{"compound": "the reaction CCHCHCCHCC* → CHCHC* + CCHCC* on Ru(10-15)", "method": "RPBE//rev-vdW-DF2", "forward barrier Ea,fwd, referenced to the adsorbed reactant [eV]": 1.24}